First-principles data

With RPA@r2SCAN, we obtain for BiRh$_{2}$SbZr$_{2}$ [P$\bar{4}$m2] an energy of mixing ΔE$_{mix}$ (reference states: ZrRhSb and ZrRhBi, both in space group F$\bar{4}$3m) of 4.477 meV atom⁻¹.